{"formula": "Sn2SmLi", "sg": "Cmcm", "xc": "r²SCAN", "interband contribution to ε2 at 0.5 eV": 52, "interband contribution to ε2 at 0.75 eV": 35, "interband contribution to ε2 at 1 eV": 30, "interband contribution to ε2 at 1.25 eV": 29, "interband contribution to ε2 at 1.5 eV": 24, "interband contribution to ε2 at 2 eV": 19}
{"formula": "LiSrMgSn2", "sg": "I-4m2", "xc": "r²SCAN", "interband contribution to ε2 at 0.5 eV": 7.9, "interband contribution to ε2 at 0.75 eV": 4.4, "interband contribution to ε2 at 1 eV": 4.3, "interband contribution to ε2 at 1.25 eV": 7.9, "interband contribution to ε2 at 1.5 eV": 12, "interband contribution to ε2 at 2 eV": 19}
{"formula": "InAg2", "sg": "Cmcm", "xc": "r²SCAN", "interband contribution to ε2 at 3 eV": 9.8, "interband contribution to ε2 at 5 eV": 2.8}
{"formula": "Ag3OF", "sg": "C2/m", "xc": "r²SCAN", "interband contribution to ε2 at 3 eV": 5.8, "interband contribution to ε2 at 5 eV": 4.3}
{"formula": "Pd2LaSbAs", "sg": "P4/nmm", "xc": "r²SCAN", "interband contribution to ε2 at 0.5 eV": 59, "interband contribution to ε2 at 0.75 eV": 47, "interband contribution to ε2 at 1 eV": 35, "interband contribution to ε2 at 1.25 eV": 20, "interband contribution to ε2 at 1.5 eV": 13, "interband contribution to ε2 at 2 eV": 15}
{"formula": "SnPd4BaP2", "sg": "P4/mmm", "xc": "r²SCAN", "interband contribution to ε2 at 3 eV": 7.6, "interband contribution to ε2 at 5 eV": 5.2}
{"formula": "Ru4YLaP4", "sg": "P4/mmm", "xc": "r²SCAN", "interband contribution to ε2 at 3 eV": 12, "interband contribution to ε2 at 5 eV": 10}
{"formula": "Sr4Pt2Ag", "sg": "R-3m", "xc": "r²SCAN", "interband contribution to ε2 at 3 eV": 8.1, "interband contribution to ε2 at 5 eV": 4.1}
{"formula": "AgPt2Ca3", "sg": "P4/mmm", "xc": "r²SCAN", "interband contribution to ε2 at 3 eV": 4.7, "interband contribution to ε2 at 5 eV": 4.1}
{"formula": "TlTb2", "sg": "Pmmn", "xc": "r²SCAN", "interband contribution to ε2 at 3 eV": 11, "interband contribution to ε2 at 5 eV": 7.0}
{"formula": "La2Sn5Ge", "sg": "I4mm", "xc": "r²SCAN", "interband contribution to ε2 at 3 eV": 14, "interband contribution to ε2 at 5 eV": 6.3}
{"formula": "Pt2YCa", "sg": "Pmn21", "xc": "r²SCAN", "interband contribution to ε2 at 0.5 eV": 37, "interband contribution to ε2 at 0.75 eV": 25, "interband contribution to ε2 at 1 eV": 25, "interband contribution to ε2 at 1.25 eV": 21, "interband contribution to ε2 at 1.5 eV": 20, "interband contribution to ε2 at 2 eV": 19}